Computed values

compound	system	method	remark	result
gaseous Bi(SiMe3)3	-	PBE0-D3(BJ)	-	dipole moment μ 0.95 D; HOMO level -5.99 eV; computed HOMO–LUMO gap 5.61 eV; zero-point energy (ZPE) 879.0 kJ/mol; standard absolute molar entropy, 298 K 698 J/(mol K); harmonic wavenumber of the most intense infrared absorption 840 1/cm
gaseous Pt(OH)	name: hydroxoplatinum	ωB97M-V without VV10//ωB97X-D3(BJ)	-	permanent dipole moment 2.37 D
gaseous NbO(NMe2)3	-	PBE0-D3(BJ)	-	dipole moment μ 3.31 D; HOMO level -5.78 eV; computed HOMO–LUMO gap 5.42 eV; zero-point energy (ZPE) 651.9 kJ/mol; standard absolute molar entropy, 298 K 533 J/(mol K); harmonic wavenumber of the most intense infrared absorption 993 1/cm
an isolated pair of neutral Mg and Cd atoms	lowest electronic state found, positive if the Cd end is positive	scalar-relativistic r²SCAN	-	μ(R = 0.5 Å) 0.67 D; μ(R = 0.6 Å) 1.39 D; μ(R = 0.7 Å) 1.39 D; μ(R = 0.8 Å) 1.39 D; μ(R = 0.9 Å) 0.29 D; μ(R = 1 Å) -0.52 D
isolated system of one neutral vanadium atom and one neutral lead atom	lowest electronic state found, positive if the Pb end is positive	scalar-relativistic r²SCAN	-	μ(R = 1.3 Å) -2.36 D; μ(R = 1.4 Å) -2.77 D; μ(R = 1.5 Å) -2.82 D; μ(R = 1.6 Å) -2.63 D; μ(R = 1.8 Å) -1.84 D; μ(R = 2 Å) -2.36 D
isolated system of one neutral vanadium atom and one neutral rhenium atom	lowest electronic state found, positive if the Re end is positive	scalar-relativistic r²SCAN	-	μ(R = 0.3 Å) 1.22 D; μ(R = 0.35 Å) 0.74 D; μ(R = 0.4 Å) 0.00 D; μ(R = 0.45 Å) -3.10 D; μ(R = 0.5 Å) -1.00 D; μ(R = 0.6 Å) -0.03 D
gaseous W(iPr-guan)(C3H7N)Cl3 (C3H7N has SMILES CC(C)[N-2])	from the crystal with space group P-1, 2 formula units per primitive cell, an ordered model of a disordered crystal	rev-vdW-DF2	-	permanent dipole moment 6.82 D; mean W–Cl bond distance 2.365 Å; mean W–N bond distance 2.019 Å
gaseous ScCp3	-	PBE0-D3(BJ)	-	total dipole moment 0.00 D; HOMO energy -5.31 eV; computed HOMO-LUMO gap 3.80 eV; zero-point energy (ZPE) 664.6 kJ/mol; S⦵ at 298 K 475 J/(mol K)
isolated system of one neutral chlorine atom and one neutral vanadium atom	lowest electronic state found, positive if the V end is positive	scalar-relativistic r²SCAN	-	μ(R = 0.5 Å) 2.91 D; μ(R = 0.6 Å) 0.14 D; μ(R = 0.7 Å) 0.85 D; μ(R = 0.8 Å) 1.81 D; μ(R = 0.9 Å) 2.17 D; μ(R = 1 Å) 1.69 D
gaseous MoOS	name: oxosulfidomolybdenum	ωB97M-V without VV10//ωB97X-D3(BJ)	-	permanent dipole moment 4.65 D
gaseous AlEt	name: ethylaluminium	ωB97M-V without VV10//ωB97X-D3(BJ)	-	permanent dipole moment 0.57 D
gaseous NbCl5(NCMe)	NCMe: acetonitrile	PBE0-D3(BJ)	-	dipole moment μ 7.51 D; HOMO level -8.15 eV; computed HOMO–LUMO gap 4.54 eV; zero-point energy (ZPE) 141.4 kJ/mol; standard absolute molar entropy, 298 K 506 J/(mol K); harmonic wavenumber of the most intense infrared absorption 387 1/cm
isolated system of one neutral magnesium atom and one neutral yttrium atom	lowest electronic state found, positive if the Y end is positive	scalar-relativistic r²SCAN	-	μ(R = 0.2 Å) -1.38 D; μ(R = 0.25 Å) 2.14 D; μ(R = 0.3 Å) 2.44 D; μ(R = 0.35 Å) 2.87 D; μ(R = 0.4 Å) 3.42 D; μ(R = 0.45 Å) 4.06 D
gaseous TaCl4(OiPr)	-	PBE0-D3(BJ)	-	dipole moment μ 4.17 D; HOMO level -8.57 eV; computed HOMO–LUMO gap 5.44 eV; zero-point energy (ZPE) 271.7 kJ/mol; standard absolute molar entropy, 298 K 499 J/(mol K); harmonic wavenumber of the most intense infrared absorption 1058 1/cm
isolated system of one neutral antimony atom and one neutral lutetium atom	lowest electronic state found, positive if the Lu end is positive	scalar-relativistic r²SCAN	-	μ(R = 1.5 Å) 1.05 D; μ(R = 1.6 Å) 1.05 D; μ(R = 1.8 Å) 1.92 D; μ(R = 2 Å) 3.52 D; μ(R = 2.2 Å) 4.86 D; μ(R = 2.4 Å) 5.79 D
gaseous LaCl3(NCMe)	name: (acetonitrile)trichlorolanthanum	ωB97M-V without VV10//ωB97X-D3(BJ)	-	permanent dipole moment 10.45 D
gaseous PtBr	-	PBE0-D3(BJ)	spin-orbit coupling is treated only roughly	dipole moment μ 2.44 D; HOMO level -7.05 eV; computed HOMO–LUMO gap 2.71 eV; zero-point energy (ZPE) 1.6 kJ/mol; standard absolute molar entropy, 298 K 268 J/(mol K); harmonic wavenumber of the most intense infrared absorption 276 1/cm
gaseous BHEt	name: ethylhydridoboron	ωB97M-V without VV10//ωB97X-D3(BJ)	-	permanent dipole moment 1.18 D
isolated system of one neutral chromium atom and one neutral bismuth atom	lowest electronic state found, positive if the Bi end is positive	scalar-relativistic r²SCAN	-	μ(R = 2.2 Å) -3.10 D; μ(R = 2.4 Å) -3.18 D
gaseous P(CH3)3	-	PBE0-D3(BJ)	-	total dipole moment 1.29 D; HOMO energy -6.33 eV; computed HOMO-LUMO gap 6.17 eV; zero-point energy (ZPE) 295.4 kJ/mol; S⦵ at 298 K 315 J/(mol K)
an isolated pair of neutral Sr and Te atoms	lowest electronic state found, positive if the Te end is positive	scalar-relativistic r²SCAN	-	μ(R = 0.3 Å) -1.74 D; μ(R = 0.35 Å) -2.74 D; μ(R = 0.4 Å) 0.59 D; μ(R = 0.45 Å) 0.07 D; μ(R = 0.5 Å) -2.98 D; μ(R = 0.6 Å) -3.46 D
gaseous Cu(iPr-fmd)	iPr-fmd: N,N'-diisopropylformamidinato	PBE0-D3(BJ)	-	dipole moment μ 0.61 D; HOMO level -5.33 eV; computed HOMO–LUMO gap 3.64 eV; zero-point energy (ZPE) 564.6 kJ/mol; standard absolute molar entropy, 298 K 466 J/(mol K); harmonic wavenumber of the most intense infrared absorption 1616 1/cm
gaseous TeO2Cl	name: chlorodioxotellurium	ωB97M-V without VV10//ωB97X-D3(BJ)	-	permanent dipole moment 3.39 D
gaseous Pt(CH2CHCH2)(CH3)	-	ωB97X-D3(BJ)	-	total dipole moment 2.47 D